Simulation summary

β-Ga2O3, complex formed by Ca incorporated on the Ga sublattice and Hf incorporated on the Ga sublattice (Ca_Ga–Hf_Ga), charge +1, spin 1/2, on the Ga site with 6 O at a mean 2.00 Å and the Ga site with 6 O at a mean 2.00 Å, about C1 symmetry, nucleus: Ca with 6 O at 2.15 to 2.31 Å, part of the defect, 2.29 Å from the atom with the most spin by r²SCAN on HSE06 geometries => CQ(⁴³Ca) -3.33 MHz, local spin population from Voronoi analysis -0.003 electrons
wurtzite AlN (P63mc), Ca on Al's site next to Ca on Al's site, charge 0, spin 1, about C1 symmetry, nucleus: Ca with 4 N at 2.18 to 2.25 Å, part of the defect, 2.21 Å from the atom with the most spin by r²SCAN on HSE06 geometries => CQ(⁴³Ca) -3.14 MHz, local spin population from Voronoi analysis 0.046 electrons
cubic Y2O3 (No. 206), complex formed by Ca incorporated on the Y sublattice and N incorporated on the O sublattice (Ca_Y–N_O), charge +2, spin 1, on the Y site with 6 O at a mean 2.28 Å, about C1 symmetry, nucleus: Ca with 5 O at 2.22 to 2.39 Å and 1 N at 2.45 Å, part of the defect, 2.45 Å from the atom with the most spin by DD-PBE0 on HSE06 geometries => CQ(⁴³Ca) -6.17 MHz, local spin population from Voronoi analysis 0.021 electrons
wurtzite GaN (No. 186), complex formed by Ca incorporated on the Ga sublattice and Mn incorporated on the Ga sublattice (Ca_Ga–Mn_Ga), charge +1, spin 1, about Cs symmetry, nucleus: Ca with 4 N at 2.21 to 2.29 Å, part of the defect, 3.18 Å from the atom with the most spin by PBEsol on HSE06 geometries => CQ(⁴³Ca) -2.16 MHz, local spin population from Voronoi analysis 0.007 electrons
sapphire (Al2O3), complex formed by Ca incorporated on the Al sublattice and an Al vacancy (Ca_Al–V_Al), charge -3, spin 1/2, about C1 symmetry, nucleus: Ca with 6 O at 2.07 to 2.35 Å, part of the defect, 2.07 Å from the atom with the most spin by PBEsol on HSE06 geometries => CQ(⁴³Ca) -3.74 MHz, local spin population from Voronoi analysis 0.015 electrons